Calculations on a slab cut parallel to the (001) plane of Nb3WMo2 (approx. thickness: 14 Å, orientation: {110} (parent cubic basis)) with GGA-PBEsol yield a WF of 4.7 eV. With HSE, we obtain for tetragonal Hf4VGa3 (100) (space group I4/mcm, no. 140) (10.4 Å thick film) a WF of 3.9 eV.